First-principles data

SiGe7 (P-4m2, tetragonal), at 6 GPa by HSE06 → calculated band gap Eg 0.82 eV
FeNiAs (P-62m, hexagonal) by SevenNet-0 (machine-learned potential) → volume per atom 12.5 Å³ per atom
Zr4S5Se2Te (P3m1), at 4 GPa by r2SCAN+D3(BJ) → unit-cell edge length a 3.579 Å, unit-cell parameter c 23.96 Å, density 5.064 g/cm3, mean nearest-neighbor separation 2.613 Å, minimum first-shell coordination distance d_min of Se 2.665 Å, d_max from Se to its first coordination shell 2.666 Å
Fe5BGe2 (I4/mcm, tetragonal), +2% biaxial strain in the (100) plane by r²SCAN → volume per atom 11.6 Å³ per atom